## NbW3 (space group Fm-3m)
vdW-DF2 results
formation energy per atom: -0.07 eV/atom